| Formula | Functional | Result |
|---|---|---|
| one Zr atom filling a single Al vacancy in the top atomic layer of the Al-terminated (110) facet of Al3Ti | rev-vdW-DF2 | height of Zr above the clean surface's top atoms 0.30 Å; displacement of Zr from the lattice site 0.30 Å; distance from Zr to the nearest Al 2.81 Å; distance from Zr to the nearest Ti 2.96 Å; Bader charge of Zr 0.53 e; largest displacement of a host atom 0.10 Å |
| substitutional Zr impurity at a lattice site 2.4 Å beneath the (111) surface of Al | rev-vdW-DF2 | height of Zr above the clean surface's top atoms -2.33 Å; displacement of Zr from the lattice site 0.06 Å; distance from Zr to the nearest Al 2.87 Å; Bader charge of Zr 0.68 e; largest displacement of a host atom 0.13 Å |